Q: What does r2SCAN+rVV10 give for Fm3̄m SrTe(100) covered by Fm3̄m BaTe(100)?
A: The ideal work of separation (W_sep) is 0.799 J m-2, the minimum interfacial distance is 3.41 Å and the potential step due to the interface dipole is -0.142 eV.

Task: estimate the r2SCAN+rVV10 result for 4H SiC(112̄0) covered by R3̄m Sr₃V₂O₈(0001).
Answer: ideal work of separation (W_sep) 1.51 J m-2, minimum interfacial distance 1.76 Å and potential step due to the interface dipole -4.25 eV

Q: What does r2SCAN+rVV10 give for P63mc CdS(10-10) on P-4m2 CdZnTe2(100) [zincblende (110)]?
A: The ideal work of separation (W_sep) is 0.310 J m-2, the minimum interfacial distance is 2.66 Å and the potential step due to the interface dipole is 0.340 eV.

Task: estimate the r2SCAN+rVV10 result for Pnnm Ti₂Se(010) covered by Im3̄m W(110).
Answer: ideal work of separation (W_sep) 4.04 J m-2, minimum interfacial distance 2.49 Å and Φ(film) − Φ(substrate) 1.20 eV

Q: What does r2SCAN+rVV10 give for Pmc2₁ AlGaN₂(100) [wurtzite (11-20)] covered by P31c Si₃N₄(101̄0)?
A: The ideal work of separation (W_sep) is 2.46 J m-2, the minimum interfacial distance is 1.51 Å and the potential step due to the interface dipole is 2.24 eV.

Q: What does r2SCAN+rVV10 give for I4̄2d AgAlS₂(101) covered by Fm3̄m LiF(100)?
A: The ideal work of separation (W_sep) is 0.623 J m-2, the minimum interfacial distance is 1.80 Å and the potential step due to the interface dipole is -2.84 eV.

Task: estimate the r2SCAN+rVV10 result for P4₂/mnm NiF₂(100) covered by P4/nmm PrOI(001).
Answer: ideal work of separation (W_sep) 0.174 J m-2, minimum interfacial distance 3.17 Å and potential step due to the interface dipole -0.192 eV

Task: estimate the r2SCAN+rVV10 result for Fm3̄m CoSi₂(111) covered by R3̄m PdCoO₂(0001).
Answer: ideal work of separation (W_sep) 4.93 J m-2, minimum interfacial distance 2.21 Å and Φ(film) − Φ(substrate) -0.749 eV

Task: estimate the r2SCAN+rVV10 result for I4̄2m Cu₂CdSnS₄(001) covered by Fm3̄m NaCl(100).
Answer: ideal work of separation (W_sep) 0.362 J m-2, minimum interfacial distance 2.79 Å and potential step due to the interface dipole -0.666 eV

Q: What does r2SCAN+rVV10 give for Im3̄m V(110) covered by P6₃/mmc Ti(0001)?
A: The ideal work of separation (W_sep) is 4.79 J m-2, the minimum interfacial distance is 2.45 Å and the Φ(film) − Φ(substrate) is -0.308 eV.

Q: What does r2SCAN+rVV10 give for P4₃2₁2 ZnP₂(001) covered by I4/mcm Cr₅B₃(101) (remark: this method failed a lab check: work of separation)?
A: The ideal work of separation (W_sep) is 2.45 J m-2.

Task: estimate the r2SCAN+rVV10 result for Pm-3m KMgF3(100) on I4/mmm La2O2Te(102).
Answer: ideal work of separation (W_sep) 1.03 J m-2, minimum interfacial distance 2.02 Å and potential step due to the interface dipole 0.0851 eV

Q: What does r2SCAN+rVV10 give for R3̄m RbHoSe₂(0001) covered by Fd3̄m Ge(110)?
A: The ideal work of separation (W_sep) is 0.313 J m-2, the minimum interfacial distance is 3.61 Å and the potential step due to the interface dipole is 2.91 eV.

Q: What does r2SCAN+rVV10 give for P2/c InTaO₄(010) covered by R3̄c GaF₃(011̄2)?
A: The ideal work of separation (W_sep) is 1.12 J m-2, the minimum interfacial distance is 1.96 Å and the potential step due to the interface dipole is 2.64 eV.

Q: What does r2SCAN+rVV10 give for Cmcm TaB(010) on F-43m BP(110), fit 2 (remark: this method failed a lab check: work of separation)?
A: The ideal work of separation (W_sep) is 4.27 J m-2.

Task: estimate the r2SCAN+rVV10 result for P4₂/mnm TiO₂(101) covered by R3̄m SmSI(0001).
Answer: ideal work of separation (W_sep) 0.209 J m-2, minimum interfacial distance 3.25 Å and potential step due to the interface dipole -0.112 eV

Task: estimate the r2SCAN+rVV10 result for Fm-3m SrF2(110) on I-43m Li3NbO4(110).
Answer: ideal work of separation (W_sep) 0.812 J m-2, minimum interfacial distance 1.86 Å and potential step due to the interface dipole -1.61 eV

Task: estimate the r2SCAN+rVV10 result for I4/mmm Ca2ZnN2(001) on F-43m ZnTe(110).
Answer: ideal work of separation (W_sep) 0.590 J m-2, minimum interfacial distance 1.94 Å and potential step due to the interface dipole -1.92 eV

Q: What does r2SCAN+rVV10 give for I4₁/a SrMoO₄(001) covered by Pnma CaTiO₃(010)?
A: The ideal work of separation (W_sep) is 1.35 J m-2, the minimum interfacial distance is 2.18 Å and the potential step due to the interface dipole is 0.908 eV.

Q: What does r2SCAN+rVV10 give for Pnma BaSi₂O₅(100) covered by P6₃/mmc BN(0001)?
A: The ideal work of separation (W_sep) is 0.292 J m-2, the minimum interfacial distance is 3.11 Å and the potential step due to the interface dipole is 0.121 eV.

Q: What does r2SCAN+rVV10 give for I4₁/amd HfSiO₄(110) covered by Fm3̄m Pt(100) (remark: this method failed a lab check: work of separation)?
A: The ideal work of separation (W_sep) is 1.02 J m-2.

Task: estimate the r2SCAN+rVV10 result for R3̄m AgScO₂(0001) covered by P6₃/mmc BN(0001).
Answer: ideal work of separation (W_sep) 0.611 J m-2, minimum interfacial distance 2.41 Å and potential step due to the interface dipole -0.623 eV

Q: What does r2SCAN+rVV10 give for F4̄3m AlSb(110) covered by Fd3̄m YPt₂(110) (remark: this method failed a lab check: work of separation)?
A: The ideal work of separation (W_sep) is 2.19 J m-2.

Q: What does r2SCAN+rVV10 give for Fm3̄m LiI(100) covered by Fm3̄m PbS(100)?
A: The ideal work of separation (W_sep) is 0.482 J m-2, the minimum interfacial distance is 2.58 Å and the potential step due to the interface dipole is -0.713 eV.

Task: estimate the r2SCAN+rVV10 result for Pnna GeAsSe(001) covered by Pca2₁ HfO₂(100).
Answer: ideal work of separation (W_sep) 0.507 J m-2, minimum interfacial distance 2.93 Å and potential step due to the interface dipole 0.934 eV

Q: What does r2SCAN+rVV10 give for Fdd2 Ba₃P₄(010) covered by Fm3̄m NaBr(100), coincidence cell 3?
A: The ideal work of separation (W_sep) is 0.311 J m-2, the minimum interfacial distance is 2.85 Å and the potential step due to the interface dipole is 0.318 eV.

Q: What does r2SCAN+rVV10 give for Fm3̄m ScAs(100) covered by Fm3̄m Au(100)?
A: The ideal work of separation (W_sep) is 1.63 J m-2, the minimum interfacial distance is 2.52 Å and the Φ(film) − Φ(substrate) is 0.807 eV.

Q: What does r2SCAN+rVV10 give for P2₁/c ZrO₂(111̄) covered by P2₁/c Ag₂SiS₃(001)?
A: The ideal work of separation (W_sep) is 0.441 J m-2, the minimum interfacial distance is 2.28 Å and the potential step due to the interface dipole is 0.560 eV.

Task: estimate the r2SCAN+rVV10 result for Fm3̄m MgO(100) covered by P4₁2₁2 Ti₅Si₄(001) (remark: this method failed a lab check: work of separation).
Answer: ideal work of separation (W_sep) 1.32 J m-2

Q: What does r2SCAN+rVV10 give for Fm-3m BaF2(111) on I-42d CuPN2(100)?
A: The ideal work of separation (W_sep) is 0.605 J m-2, the minimum interfacial distance is 1.96 Å and the potential step due to the interface dipole is -1.13 eV.

Task: estimate the r2SCAN+rVV10 result for Pmc2₁ AlGaN₂(110) [wurtzite (10-10)] covered by P6/mmm LaCu₂(101̄1), coincidence cell 2 (remark: this method failed a lab check: work of separation).
Answer: ideal work of separation (W_sep) 2.59 J m-2

Task: estimate the r2SCAN+rVV10 result for P3̄1m BaSb₂O₆(112̄0) covered by Fm3̄m MgO(100).
Answer: ideal work of separation (W_sep) 1.29 J m-2, minimum interfacial distance 1.94 Å and potential step due to the interface dipole -1.97 eV